DFT results

According to r2SCAN and HSE06, AgPdF6 (P-1) has a static relative permittivity of 5.9.